DFT results

Task: estimate the MACE-MPA-0 (machine-learned potential) result for hexagonal HoFe₃Cu₂ in P6/mmm.
Answer: elastic constant C44 53.30 GPa, Poisson's ratio from the Hill-averaged bulk and shear moduli 0.285, vL (polycrystal) 4.551 km/s, shear sound speed (polycrystalline) 2.496 km/s and Debye temperature from elastic constants 337.3 K

Q: What does r2SCAN meta-GGA give for PbMg2Zn2SeTe4 in Cm?
A: The volume per atom is 30.8 A^3/atom.

Task: estimate the SevenNet-l3i5 (machine-learned potential) result for tetragonal Cr₃Pt₄Cu in P4/mmm (remark: not the ground state).
Answer: K0 161 GPa

Q: What does HSE06 hybrid DFT give for AgFeIr2 in Fm-3m?
A: The near-Fermi-level density of states (DOS, window half-width ≈ 0.2 eV) is 0.496 states/eV per atom, the electron spin polarization in an energy window around EF is -48.13 % and the largest on-site spin moment is 3.509 μB.

Task: estimate the PBEsol+DMFT result for tetragonal Nb₂MnIn in P4/mmm ((001) in-plane biaxial strain of -0.5%).
Answer: maximum dynamically screened moment of a d shell in the paramagnetic state 0.285 μB, maximum instantaneous local moment of a d shell 1.888 μB and quasiparticle mass renormalization 1.241

Q: What does HSE06 hybrid DFT give for InGa3Al2As2Sb4 in P1 (-1% uniaxial strain along [010])?
A: The longest Ga–neighbour distance in the first coordination sphere is 2.678 Å and the mean ε_trans is 0.138 %.

Q: What does DFT (PBEsol) give for tetragonal Lu₂ScO₂ in I4/mmm?
A: The K0 is 57 GPa.

Q: What does HISS give for tetragonal ZrFeSi in P4/nmm (constrained to the LuFeSi lattice)?
A: The calculated energy gap is 0.00 eV.

Task: estimate the DFT (PBEsol) result for TiMoAs2 in Pmc21.
Answer: formation enthalpy -0.64 eV atom⁻¹

Q: What does HSE12 give for tetragonal WRu₂Zn in P4/mmm (constrained to the WCo₂Zn lattice)?
A: The calculated energy gap is 0.00 eV.

Q: What does r2SCAN meta-GGA give for orthorhombic Sc₂PtCoGa₄ in Amm2?
A: The volume per atom is 16.2 A^3/atom.

Q: What does MACE-MPA-0 (machine-learned potential) give for tetragonal MnCu₄ZnAlGa in P4/mmm?
A: The formation enthalpy is -0.10 eV atom⁻¹.